Computed values

transition-state theory on RPBE//r2SCAN+rVV10 predicts that the reaction O-Co(C5H5)* + MeOH → O-Co(OMe)* + CpH (co-reactant's ligand exchange; following O-H* + CoCp2 → O-Co(C5H5)* + CpH; the grafted Co is bonded to one O and one OH of the surface) on α-cristobalite SiO2(101) with 4.9 single silanols per nm² (1.63 nm² cell) (remark: r2SCAN+rVV10 missed its lab check on barriers; a spin crossing wasn't calculated; the reference surface isn't in its lowest form; the reference surface relaxed to a lower form) has a log10 of the rate of crossing the barrier in s⁻¹ (from the gas at 1 Torr, per free site, 100 °C) of -10.1, a log10 of the rate of crossing the barrier in s⁻¹ (from the gas at 1 Torr, per free site, 200 °C) of -7.8, a log10 of the rate of crossing the barrier in s⁻¹ (from the gas at 1 Torr, per free site, 300 °C) of -6.3 and a log10 of the rate of crossing the barrier in s⁻¹ (from the gas at 1 Torr, per free site, 400 °C) of -5.3.